## Zr5C4N (10-110) in R-3m, No. 166
r²SCAN results
remark: on (1 0 −1 10), N next to Zr, H to C
r2SCAN dissociative adsorption energy of NH3 (adjacent fragments): -0.74 eV

## BiSb3Te3 (0001) in R-3m, No. 166
r2SCAN+rVV10 results
work function φ: 4.53 eV

## NaSc6RhI12 in R-3
r2SCAN+rVV10 results
shear modulus of elasticity: 14 GPa
elastic modulus (E): 35 GPa

## BiCu3S3 in P212121
r²SCAN results
theoretical band gap: 0.88 eV
experiment: band gap = 1.2 eV (wittichenite)